Computed values

PET-OMat-S (machine-learned potential) gives Hf₂ZrTa₃Ti₆ [Cmmm] a bulk modulus of 109 GPa.
PBEsol gives cubic zinc(II) selenide a bulk modulus of 66 GPa. When ZnSe (F-43m) is measured, the bulk modulus is 62.4 GPa (zincblende).